Calculated properties

r²SCAN run on chalcopyrite silver gallium telluride, nickel-for-silver substitution, substitution level 1/8 finished: unit cell dimension a = 6.335 angstrom, lattice parameter c = 12.04 angstrom, doped-site bond distance d_avg, averaged over the 4 nearest neighbours = 2.581 angstrom, relative change in mean atomic volume = -1.675 %
WC run on Pd3Zn2Al2 [R-3m], (0001) surface, 13.6 Å film (remark: doubtful: it includes the strain energy of another functional's geometry) finished: surface energy σ = 1.45 J/m^2
r²SCAN run on LaRhGa₄SiGe [P4mm, no. 99] finished: transverse wave speed c_T in a polycrystalline solid = 2.272 km s⁻¹, Debye temperature Θ_D from the average sound velocity = 286.4 K
r²SCAN run on RbLi₂F₃ [I4/mmm, no. 139], (100) surface plane, 5.8 Å thick layer finished: conduction band minimum below the vacuum level = 0.57 eV
HSE run on Li2Ta3N5 [C2/m] finished: density of states N(E) averaged over approximately E_F ± 0.4 eV = 0.136 states/eV per atom
GGA-PBEsol run on La₂Zr₂O₅Te₂ [I4/mmm, no. 139], (101) surface plane, 12.2 Å thick layer finished: conduction band minimum below the vacuum level = 2.28 eV
HSEsol run on Cs₄RuO₄ [I4/m, no. 87], (001) surface plane, 8.8 Å thick layer (remark: not the ground state) finished: conduction band minimum below the vacuum level = 1.16 eV
GGA-PBEsol run on Ti₃B₃N [Cmcm, no. 63], (001) surface plane, 4.5 Å thick layer finished: surface energy σ = 3.56 J/m^2
HSE run on Ta₅Fe [P4/mmm, no. 123], (101) surface plane, 12.1 Å thick layer finished: total magnetic moment per atom = 0.14 Bohr magnetons per atom
HSE run on ZrHfTa₃Co [I4/mmm, no. 139] finished: density of states N(E) averaged over approximately E_F ± 0.4 eV = 0.891 states/eV per atom
GGA-PBEsol run on InAl₃N₄ [Pm, no. 6], carbon-for-nitrogen substitution (site 4 of 4), 6.25% C substitution finished: total magnetic moment per cell = 0.998 μB, largest atomic spin magnetic moment = 0.268 μB
MGGAC run on In2Al [C2/c], (001) surface, 6.7 Å film finished: density of states N(E) averaged over approximately E_F ± 0.2 eV = 0.350 states/eV per atom
PET-OMAD-S (machine-learned potential) run on Sc₆PdSi₂ [P31m, no. 157], neutral palladium-on-scandium antisite (4-fold site), 27 atoms per supercell, pure elements as reference finished: energy of formation = -0.87 eV
r2SCAN+D3(BJ)-ATM run on CuPtF6 [R-3], V substituting for Pt, 1 in 4 finished: density of states N(E) averaged over approximately E_F ± 0.4 eV = 0.319 states/eV per atom, spin polarization P close to the Fermi level = -91.41 %, total magnetic moment per cell = 3 μB, largest atomic spin magnetic moment = 0.713 μB
GGA-PBEsol run on AgAuPdSn [F4̄3m, no. 216], (110) surface plane, 13.8 Å thick layer finished: density of states N(E) averaged over approximately E_F ± 0.2 eV = 0.353 states/eV per atom
r2SCAN+D3(BJ) run on WMo₂ReSe₈ [Pm, no. 6] finished: average interlayer distance d = 6.458 angstrom